Simulation summary

When LiSrSb [P63/mmc] is calculated with r²SCAN+rVV10, the net magnetization is 0.00 μB per atom.

We ran r²SCAN on SrMg3Sb2H2 [P-3m1] (temperature: 600, doping: 20) and found that its conductivity effective mass at an electron concentration of 10²⁰ cm⁻³ and 600 K is 0.39 m_e, its Fermi surface complexity factor at 600 K for an electron concentration of 10²⁰ cm⁻³ is 2.9, its doping-optimised n-type power factor along the most favourable axis at 600 K for a 10 fs scattering time is 47.2 μW/(cm K²), its conductivity effective mass at a hole concentration of 10²⁰ cm⁻³ and 600 K is 0.99 m_e, its Fermi surface complexity factor at 600 K for a hole concentration of 10²⁰ cm⁻³ is 1.3 and its doping-optimized p-type power factor along the most favorable axis at 600 K for a 10 fs scattering time is 43.4 μW/(cm K²).